[r2SCAN+rVV10] Mg3SbN (Pm-3m): net magnetic moment = 0.00 μB/atom
[r2SCAN+U] spinel Mn2TiO4 (No. 227): net magnetic moment = 0.00 μB/atom; vs expt.: saturation moment per atom = 0.071 μB (β)